Computed values

- trigonal LaSnSbO6 (P-31c, no. 163): TM formation energy -2.32 eV/atom
- PbCdSn4S6 (P2/m): MACE-MPA-0 (machine-learned potential) formation energy -0.43 eV/atom
- W<sub>2</sub>CoPtNi<sub>2</sub> (P4mm, No. 99): DFT-PBEsol formation energy 0.00 eV/atom
- TiMoRu<sub>2</sub> (P4/mmm, No. 123): PET-MAD-S 1.6 (machine-learned potential) formation energy -0.31 eV/atom
- Y<sub>3</sub>IrCuNiAl<sub>3</sub> (P-62m, No. 189): DFT-r2SCAN formation energy -0.69 eV/atom
- Ca<sub>2</sub>LaBiO<sub>6</sub> (R-3, No. 148): DFT-HSE06 formation energy -2.44 eV/atom
- LiCo<sub>3</sub>C (Pm-3m, No. 221): SevenNet-l3i5 (machine-learned potential) formation energy -0.06 eV/atom
- BePb<sub>3</sub>S<sub>4</sub> (P-43m, No. 215): DFT-PBEsol formation energy -0.37 eV/atom